mBJ predicts that MnK2GeF6 (space group R-3, no. 148) has a magnetic moment per atom of 0.50 μB/atom.

PBEsol+SOC gives CoCr2 (space group Fd-3m, no. 227) (in the Cr2Ru lattice) a magnetic moment per atom of 0.23 μB/atom.

BEEF-vdW predicts that CuFe3 (space group Cmcm, no. 63) has a magnetic moment per atom of 1.85 μB/atom.

HSE predicts that VAg2Cl5Br (space group I4mm, no. 107) has a magnetic moment per atom of 0.11 μB/atom.

GGA-PBEsol predicts that CrV2WN4 (space group Cmmm, no. 65) has a magnetic moment per atom of 0.19 μB/atom.

r²SCAN predicts that CaFeCoSiGe (space group P4mm) has a magnetic moment per atom of 0.44 μB/atom.

HSE predicts that GaFeMnNb (space group P-43m, no. 215) (in the VMnFeGa lattice) (remark: doubtful: the cells may be in different spin or electronic states, so their differences needn't come from the stated change) has a magnetic moment per atom of 0.46 μB/atom.

r²SCAN gives Cu3Pd2Co2 (space group Imm2, no. 44) ([100] axis strained uniaxially by +2%) a magnetic moment per atom of 0.63 μB/atom.

GGA-PBEsol predicts that Fe2Co4AlIn (space group P4/nmm) has a magnetic moment per atom of 1.25 μB/atom.

GGA-PBEsol predicts that AlPtFe2C (space group P4/mmm, no. 123) has a magnetic moment per atom of 0.54 μB/atom.

PBEsol+SOC predicts that GaCeO3 (space group R-3c, no. 167) has a magnetic moment per atom of 0.19 μB/atom.

WC predicts that AuCo7 (space group Fm-3m, no. 225) (in the Co7Cu lattice) has a magnetic moment per atom of 1.38 μB/atom.

r²SCAN gives CuLa2N3 (space group Immm, no. 71) (+2.4% (100) biaxial strain, out-of-plane dimension fixed) (remark: doubtful) a magnetic moment per atom of 0.06 μB/atom.

GGA-PBEsol predicts that NbNi4Co (space group F-43m) has a magnetic moment per atom of 0.30 μB/atom.

PBEsol+SOC gives C14H20CuF12N2O2 (space group P2/c, no. 13) (pressurized to 1.5 GPa) a magnetic moment per atom of 0.02 μB/atom.

HSE predicts that Mg2PbCuO4 (space group Pmm2, no. 25) (in the CdPbMg2O4 lattice) has a magnetic moment per atom of 0.12 μB/atom.